First-principles data

Nd3CoAlS7 (P63) by r2SCAN shifted to the HSE06 gap → refractive index at long wavelengths 2.47, electronic permittivity 6.12, refractive index at 589 nm 2.69, birefringence at long wavelengths 0.069, birefringence at 589 nm 0.323, onset of direct absorption at 1 per μm 2.22 eV
Sr2Mn3O8 (C2/m, monoclinic) by r2SCAN+U shifted to the HSE06 gap → refractive index at long wavelengths 2.18, electronic permittivity 4.77, refractive index at 589 nm 2.28, birefringence at long wavelengths 0.177, birefringence at 589 nm 0.216, Abbe number 16
CsBrF4 (C2/c, monoclinic) by r2SCAN shifted to the HSE06 gap → refractive index at long wavelengths 1.60, electronic permittivity 2.55, refractive index at 589 nm 1.62, birefringence at long wavelengths 0.153, birefringence at 589 nm 0.164, Abbe number 37
Na7Y2(P3O10)(P2O7)2 (P2/c, monoclinic) by r2SCAN shifted to the HSE06 gap → refractive index at long wavelengths 1.56, electronic permittivity 2.42, refractive index at 589 nm 1.57, birefringence at long wavelengths 0.015, birefringence at 589 nm 0.016, Abbe number 74
NaLiPaBr6 (P-31c, trigonal) by r2SCAN+rVV10 shifted to the HSE06 gap → refractive index at long wavelengths 1.78, electronic permittivity 3.16, refractive index at 589 nm 1.81, birefringence at long wavelengths 0.016, birefringence at 589 nm 0.018, Abbe number 37
CsMn2GeCl8 (P-3, trigonal) by r2SCAN+U+rVV10 shifted to the HSE06 gap → refractive index at long wavelengths 1.95, electronic permittivity 3.80, refractive index at 589 nm 2.28, birefringence at long wavelengths 0.028, birefringence at 589 nm 0.447, onset of direct absorption at 1 per μm 1.94 eV
Sr4CeHfO8 (P2/m, monoclinic) by r2SCAN shifted to the HSE06 gap → refractive index at long wavelengths 1.89, electronic permittivity 3.58, refractive index at 589 nm 1.92, birefringence at long wavelengths 0.047, birefringence at 589 nm 0.053, Abbe number 39
CoS6F2 (P-1, triclinic) by r2SCAN+rVV10 shifted to the HSE06 gap → refractive index at long wavelengths 2.28, electronic permittivity 5.20, refractive index at 589 nm 2.38, birefringence at long wavelengths 0.473, birefringence at 589 nm 0.550, onset of direct absorption at 1 per μm 3.21 eV
CaV4O10 (Pmm2, orthorhombic) by r2SCAN+U shifted to the HSE06 gap → refractive index at long wavelengths 2.08, electronic permittivity 4.34, refractive index at 589 nm 2.25, birefringence at long wavelengths 0.131, birefringence at 589 nm 0.125, onset of direct absorption at 1 per μm 1.69 eV
MgCrP2O7 (P-1, triclinic) by r2SCAN+U shifted to the HSE06 gap → refractive index at long wavelengths 1.65, electronic permittivity 2.72, refractive index at 589 nm 1.66, birefringence at long wavelengths 0.040, birefringence at 589 nm 0.042, Abbe number 74
Ag4IBr3 (I-42m) by r2SCAN+rVV10 shifted to the HSE06 gap → refractive index at long wavelengths 2.03, electronic permittivity 4.11, refractive index at 589 nm 2.15, birefringence at long wavelengths 0.004, birefringence at 589 nm 0.004, onset of direct absorption at 1 per μm 2.41 eV
BaCo2P2 (P3221, trigonal) by r2SCAN shifted to the HSE06 gap → refractive index at long wavelengths 6.37, electronic permittivity 40.6, refractive index at 589 nm 3.05, birefringence at long wavelengths 0.165, birefringence at 589 nm 0.075, onset of direct absorption at 1 per μm 0.71 eV